| crystal | symmetry | theory | result |
|---|---|---|---|
| Na2O | Fm-3m | DFT-HSE06 | calculated band gap 3.47 eV |
| Co2O6Te | P312, no. 149 | r2SCAN+U | calculated least direct gap 0.98 eV |
| K2PdTe2 | Immm, no. 71 | DFT-HSE06 | calculated least direct gap 1.93 eV; density 4.43 g/cm³ |
| FeK2O3 | P2_1/c, no. 14 | DFT-r2SCAN | volume 15.2 Å³/atom |
| LiN2NaTh | P-3m1, no. 164 | HSE06+D3 | magnetic moment 0.00 μB/atom |
| Cl2TeTh | Pnma, no. 62 | DFT-r2SCAN | density 5.54 g/cm³; energy above competing phases 36 meV/atom; cohesive energy 4.77 eV/atom |
| KLi3U4O12 | Im-3 | r2SCAN+U | bulk modulus 108 GPa |
| FeLi5O4 | Aea2, no. 41 | DFT-PBE | density 2.61 g/cm³; energy above competing phases -7 meV/atom; cohesive energy 4.31 eV/atom |
| hexagonal WSi2 | P6222 | DFT-r2SCAN | magnetic moment 0.00 μB/atom |
| La2O6TcV | P2_1/c, no. 14 | DFT-r2SCAN | density 6.95 g/cm³; energy above competing phases 76 meV/atom; cohesive energy 6.54 eV/atom |
| NaCuO2 | Fd-3m | DFT-r2SCAN | calculated least direct gap 1.13 eV |
| Cs4I2Pt | Imma, no. 74 | DFT-PBE | magnetic moment 0.00 μB/atom |